First-principles data

GaInCu$_2$Se$_4$ (I$\bar{4}$) | HSE06 (remark: doubtful: it includes the strain energy of another functional's geometry) | energy of mixing from CuInSe2 and CuGaSe2 in the I-42m structure -4.422 meV/atom
CuAl (I4$_1$/amd) | r2SCAN | phonon-limited resistivity at 300 K 6.8 μΩ cm; vs lab value: CuAl (body-centered orthorhombic): resistivity 11.4 μΩ cm